According to r2SCAN+U+rVV10, Ge2VF8 in P-1 has a n(Ge 4s) per atom summed over filled states of 1.7, a band center ε_4s − E_VBM of occupied Ge states of -3.66 eV, a n(Ge 4p) per atom summed over filled states of 0.9, a band center ε_4p − E_VBM of occupied Ge states of -3.40 eV, a n(V 3d) per atom summed over filled states of 2.7 and a band center ε_3d − E_VBM of occupied V states of -4.01 eV.